Calculated properties

LiLuPtGe (F-43m), on the lattice of LiLuNiGe / DFT-PBEsol / G_VRH 74.01 GPa / Hill Young's modulus EH 196.6 GPa / second-order elastic constant C11 246.5 GPa / second-order elastic constant C12 163.2 GPa / second-order elastic constant C44 108.8 GPa
CdHg4Se2Te3 (I-4m2) / Stillinger-Weber (force field) / G_VRH 16.90 GPa / Hill Young's modulus EH 45.15 GPa / second-order elastic constant C11 70.40 GPa / second-order elastic constant C12 29.67 GPa / second-order elastic constant C13 37.26 GPa / second-order elastic constant C33 62.27 GPa
CoCu4Zr (F-43m) / EAM (force field) / G_VRH 55.69 GPa / Hill Young's modulus EH 148.0 GPa / second-order elastic constant C11 202.4 GPa / second-order elastic constant C12 114.8 GPa / second-order elastic constant C44 65.40 GPa / Poisson's ratio νH in the Hill approximation 0.329
NaVF3 (Imma) / DFT-PBEsol / G_VRH 20.71 GPa / Hill Young's modulus EH 57.12 GPa / largest single-site spin moment (m_max) 2.566 μB / Poisson's ratio νH in the Hill approximation 0.379 / longitudinal sound velocity vl (polycrystalline) 5.507 km s⁻¹ / transverse wave speed cT in a polycrystalline solid 2.429 km s⁻¹
Cr3Ta5 (P4/mmm) / PET-OMat-S (machine-learned potential) / G_VRH 57.64 GPa / Hill Young's modulus EH 158.2 GPa / second-order elastic constant C11 328.4 GPa / second-order elastic constant C12 147.0 GPa / second-order elastic constant C13 146.2 GPa / second-order elastic constant C33 323.4 GPa
Al3IrTi2 (Cmmm) / MACE-MPA-0 (machine-learned potential) / G_VRH 70.85 GPa / Hill Young's modulus EH 184.1 GPa / Poisson's ratio νH in the Hill approximation 0.299 / longitudinal sound velocity vl (polycrystalline) 6.089 km s⁻¹ / transverse wave speed cT in a polycrystalline solid 3.258 km s⁻¹ / Debye temperature derived from elastic moduli 436.4 K
Pt2NiCu3 (C2/m) / PET-OMat-S (machine-learned potential) / G_VRH 68.86 GPa / Hill Young's modulus EH 183.4 GPa / Poisson's ratio νH in the Hill approximation 0.332 / longitudinal sound velocity vl (polycrystalline) 4.484 km s⁻¹ / transverse wave speed cT in a polycrystalline solid 2.251 km s⁻¹ / Debye temperature derived from elastic moduli 319.5 K
Al9Cu4Ir2 (P-3m1) / SevenNet-0 (machine-learned potential) / G_VRH 19.66 GPa / Hill Young's modulus EH 55.84 GPa / second-order elastic constant C11 140.1 GPa / second-order elastic constant C12 104.2 GPa / second-order elastic constant C13 93.04 GPa / second-order elastic constant C33 197.9 GPa
CoRu4Ti2W (C2/m) / PET-OMat-S (machine-learned potential) / G_VRH 53.22 GPa / Hill Young's modulus EH 148.1 GPa / Poisson's ratio νH in the Hill approximation 0.391 / longitudinal sound velocity vl (polycrystalline) 5.243 km s⁻¹ / transverse wave speed cT in a polycrystalline solid 2.218 km s⁻¹ / Debye temperature derived from elastic moduli 307.9 K
Au6Co2Ni (Fmmm) / EAM (force field) / G_VRH 40.22 GPa / Hill Young's modulus EH 111.9 GPa / Poisson's ratio νH in the Hill approximation 0.391 / longitudinal sound velocity vl (polycrystalline) 3.662 km s⁻¹ / transverse wave speed cT in a polycrystalline solid 1.552 km s⁻¹ / Debye temperature derived from elastic moduli 211.8 K
SrCa2Pd9 (R-3m) / MACE-MPA-0 (machine-learned potential) / G_VRH 37.39 GPa / Hill Young's modulus EH 98.59 GPa / second-order elastic constant C11 141.8 GPa / second-order elastic constant C12 68.35 GPa / second-order elastic constant C13 59.15 GPa / second-order elastic constant C33 158.6 GPa
Cd3HgSTe3 (R3m) / MACE-MPA-0 (machine-learned potential) / G_VRH 12.86 GPa / Hill Young's modulus EH 34.45 GPa / second-order elastic constant C11 57.33 GPa / second-order elastic constant C12 26.67 GPa / second-order elastic constant C13 22.49 GPa / second-order elastic constant C33 63.53 GPa
AlCCo2Ru (P4/mmm) / MACE-MPA-0 (machine-learned potential) / G_VRH 97.57 GPa / Hill Young's modulus EH 254.7 GPa / second-order elastic constant C11 371.7 GPa / second-order elastic constant C12 140.9 GPa / second-order elastic constant C13 129.8 GPa / second-order elastic constant C33 417.7 GPa
Ag2Ni7 (P-62m) / EAM (force field) / G_VRH 14.41 GPa / Hill Young's modulus EH 41.68 GPa / second-order elastic constant C11 169.0 GPa / second-order elastic constant C12 141.9 GPa / second-order elastic constant C13 77.53 GPa / second-order elastic constant C33 225.0 GPa
PbS3Sn (Cmcm) / DFT (LDA) / G_VRH 27.06 GPa / Hill Young's modulus EH 70.53 GPa / Poisson's ratio νH in the Hill approximation 0.303 / longitudinal sound velocity vl (polycrystalline) 3.917 km s⁻¹ / transverse wave speed cT in a polycrystalline solid 2.082 km s⁻¹
Y4PdAu2Zn (R-3m) / MACE-MPA-0 (machine-learned potential) / G_VRH 31.55 GPa / Hill Young's modulus EH 82.95 GPa / second-order elastic constant C11 116.3 GPa / second-order elastic constant C12 55.00 GPa / second-order elastic constant C13 51.46 GPa / second-order elastic constant C33 122.1 GPa